Cs2Sc3O2N2 (P21/m)
functional: r2SCAN+rVV10
volume per atom: 28.7 Å3/atom